Computed values

formula; case; functional; remark; core-level Ru 3d5/2 binding energy (from the Fermi level, calibrated to one measured line) [eV]; core-level Ru 3d5/2 binding-energy shift (relative to the substrate's own line) [eV]
clean Ru(0001); "surface Ru atom (bonded to 9 Ru, and to C of the adsorbate; level with the adsorbate-free surface's top heavy atom) beside intact adsorbed 3-hexyne, coverage 0.99 per nm²"; PBEsol ΔSCF on r²SCAN+rVV10 geometries; its lab check passed, but had no case like this; 279.78; -0.21